Computed values

Calculations on gaseous RhH2F (name: fluorodihydridorhodium) with ωB97M-V//ωB97X-D3(BJ) (remark: a species has a lower, rearranged form) yield an E(anion//anion) − E(anion//neutral) of -1.12 eV. With RPBE//r²SCAN+rVV10, we obtain for the reaction Al* + 3 F* + Hacac(g) → Al vacancy + AlF2(acac)(g) + HF(g) at a top Al atom (originally bonded to 3 O and 3 F) on fluorinated α-Al2O3 (0001) surface with an F coverage of 15.3 nm⁻² (1.37 nm^2 surface supercell) (remark: r2SCAN+rVV10 missed its lab check on which materials etch) an overall reaction energy per atom removed of 1.56 eV. With r2SCAN meta-GGA, we obtain for a Si dangling bond (backed by one Ge, one O and one Si) near the interface of HfO2/SiO2 on Si0.75Ge0.25(001) strained to Si (0.6 Å into the Si0.75Ge0.25 from interface 1, the upper (001) face of Si0.75Ge0.25 against SiO2, total charge 0, reaction: Si• + HCl → Si-Cl + H) (remark: one path at one site in one model; the molecule starts bonded to another atom; the released atom ends up bonded, not free; an end point may not be fully relaxed; not checked against measurements) an initial-state energy on the reaction path, measured from the bare neutral dangling bond and isolated HCl of -0.72 eV. Calculations on gaseous Mo(NH2)⁺ (quintet, cation of: amidomolybdenum) with ωB97X-D3(BJ) yield a harmonic frequency ω_1 (of 6 modes, lowest first) of 629 cm⁻¹, a harmonic frequency ω_2 (of 6 modes, lowest first) of 709 cm⁻¹, a harmonic frequency ω_3 (of 6 modes, lowest first) of 712 cm⁻¹, a harmonic frequency ω_4 (of 6 modes, lowest first) of 1561 cm⁻¹, a harmonic frequency ω_5 (of 6 modes, lowest first) of 3488 cm⁻¹ and a harmonic frequency ω_6 (of 6 modes, lowest first) of 3578 cm⁻¹.